Ir-193 Mossbauer data on monoclinic IrPd3Ag3O8 (C2/m, No. 12) was studied in DFT (r2SCAN), where its Ir isomer shift δ (vs. Ir metal) equals -0.31 mm/s.
Ir-193 Mossbauer data on cubic ZnPtIrHf (F-43m, No. 216) was studied in DFT (r2SCAN), where its Ir isomer shift δ (vs. Ir metal) equals 0.59 mm/s and its iridium quadrupole splitting Δ equals 0.00 mm/s.
Within DFT (r2SCAN), Ir-193 Mossbauer data on orthorhombic IrY3B7 (Cmcm, No. 63) is found to have an Ir isomer shift δ (vs. Ir metal) of 0.10 mm/s.
Ir-193 Mossbauer data on tetragonal In2PdIrBa (P4/nmm, No. 129) was studied in DFT (r2SCAN), where its Ir isomer shift δ (vs. Ir metal) equals 0.36 mm/s.
Within r²SCAN+rVV10, Ir-193 Mossbauer data on monoclinic IrHg2Br8 (C2/m, No. 12) is found to have an Ir isomer shift δ (vs. Ir metal) of -1.15 mm/s.
Within DFT (r2SCAN), the 193Ir Mössbauer spectrum of Li3Ir2H9 (P63/mmc) is found to have an Ir isomer shift δ (vs. Ir metal) of 0.67 mm/s.
Ir-193 Mossbauer data on rhombohedral IrFeTi2Sb2 (R3m, No. 160) was studied in DFT (r2SCAN), where its Ir isomer shift δ (vs. Ir metal) equals 0.59 mm/s.
Within DFT (r2SCAN), the 193Ir Mössbauer spectrum of Sc2IrZn (P4/mmm) is found to have an Ir isomer shift δ (vs. Ir metal) of 1.56 mm/s.
The 193Ir Mössbauer spectrum of Mg2Ir3P (R-3m) was studied in DFT (r2SCAN), where its Ir isomer shift δ (vs. Ir metal) equals 0.14 mm/s.
The 193Ir Mössbauer spectrum of TiCoIrAl (F-43m) was studied in DFT (r2SCAN), where its Ir isomer shift δ (vs. Ir metal) equals 1.29 mm/s.
Ir-193 Mossbauer data on hexagonal IrRhZr (P6_3/mmc, No. 194) was studied in DFT (r2SCAN), where its Ir isomer shift δ (vs. Ir metal) equals 0.43 mm/s.
Within DFT (r2SCAN), Ir-193 Mossbauer data on hexagonal Al3IrRhNiZr3 (P-6, No. 174) is found to have an Ir isomer shift δ (vs. Ir metal) of 1.97 mm/s.
Ir-193 Mossbauer data on orthorhombic ZnIrY (Pnma, No. 62) was studied in DFT (r2SCAN), where its Ir isomer shift δ (vs. Ir metal) equals 1.64 mm/s.
Within DFT (r2SCAN), Ir-193 Mossbauer data on trigonal IrLiNa2H6 (P-3m1, No. 164) is found to have an Ir isomer shift δ (vs. Ir metal) of 0.29 mm/s.
Within DFT (r2SCAN), Ir-193 Mossbauer data on orthorhombic Pd2IrZr3 (Cmmm, No. 65) is found to have an Ir isomer shift δ (vs. Ir metal) of 2.16 mm/s.
Ir-193 Mossbauer data on triclinic Zn4IrNi7 (P-1, No. 2) was studied in DFT (r2SCAN), where its Ir isomer shift δ (vs. Ir metal) equals 0.92 mm/s.
Ir-193 Mossbauer data on orthorhombic IrNiY2 (Amm2, No. 38) was studied in DFT (r2SCAN), where its Ir isomer shift δ (vs. Ir metal) equals 2.34 mm/s.
Within DFT (r2SCAN), the 193Ir Mössbauer spectrum of CaRhIrGe2 (I-4m2) is found to have an Ir isomer shift δ (vs. Ir metal) of -0.56 mm/s.
Ir-193 Mossbauer data on monoclinic IrRh4Ni5 (C2/m, No. 12) was studied in DFT (r2SCAN), where its Ir isomer shift δ (vs. Ir metal) equals 0.81 mm/s.
Within DFT (r2SCAN), Ir-193 Mossbauer data on CsCl-type IrLu is found to have an Ir isomer shift δ (vs. Ir metal) of 1.02 mm/s and an iridium quadrupole splitting Δ of 0.00 mm/s.
The 193Ir Mössbauer spectrum of LiIrGe (P4/nmm) was studied in DFT (r2SCAN), where its Ir isomer shift δ (vs. Ir metal) equals -0.34 mm/s.
Within DFT (r2SCAN), Ir-193 Mossbauer data on monoclinic IrPuCsO6 (C2/m, No. 12) is found to have an Ir isomer shift δ (vs. Ir metal) of 0.38 mm/s.
The 193Ir Mössbauer spectrum of TaNb2Ir (Ama2) was studied in DFT (r2SCAN), where its Ir isomer shift δ (vs. Ir metal) equals 1.56 mm/s.
Ir-193 Mossbauer data on tetragonal IrRuScSi2 (I-4m2, No. 119) was studied in DFT (r2SCAN), where its Ir isomer shift δ (vs. Ir metal) equals 0.23 mm/s.